Calculated properties

Q: What does B2GP-PLYP-D3(BJ)//ωB97X-D3(BJ) give for the unimolecular decomposition of AlCl(NCO)(g) to Al(NCO)(g) and Cl(g) (remark: not checked against measurements)?
A: The D_0 is 3.06 eV.

Task: estimate the RPBE//rev-vdW-DF2 result for the decomposition of CH3NH2* into CH3* + NH2* on the Si-terminated (021) facet of TiSi2 in the C49 structure (cell axes a < c < b) (remark: not checked against measurements).
Answer: reaction energy at infinite separation of the adsorbed species -1.32 eV

Q: What does r2SCAN+rVV10//rev-vdW-DF2 give for the reaction BH2OC(CF3)(CHC(CF3)(O))* → hfac* + BH2* on Ru(0001) (hfac: hexafluoroacetylacetonate) (remark: not checked against measurements)?
A: The reaction energy at infinite separation of the adsorbed species is 0.26 eV.

Q: What does TASK on r2SCAN geometries give for P42/mnm SnO2 containing 5.7×10²⁰ Ta atoms/cm³ in place of 2.08% of the Sn atoms (periodic array of neutral dopants, at the undoped r2SCAN lattice, no spin-orbit coupling) (remark: the same calculation in HSE06 missed its lab check)?
A: The calculated doping-induced band gap change between the host-like band edges is 0.047 eV.